Simulation summary

Calculations on the (001) facet of potassium tin bromide (KSn2Br5) [I4/mcm, No. 140] (top layer a half layer of Sn2Br, then 2 Br) with r²SCAN+rVV10 yield a γ_surf of 0.29 J/m^2.

Calculations on the (100) facet of C15 Zn2Zr (top layer a half layer of Zn, then Zr) with r²SCAN yield a γ_surf of 1.82 J/m^2.

Calculations on the (01-12) facet of cesium magnesium hydride (CsMgH3) [R-3m, No. 166] (top layer a half layer of H, then Cs) with r²SCAN yield a γ_surf of 0.34 J/m^2.

With r²SCAN+rVV10, we obtain for the (201) facet of AsTeSe4 [C2/m, No. 12] (top layer a half layer of Te, then Se) a γ_surf of 0.31 J/m^2.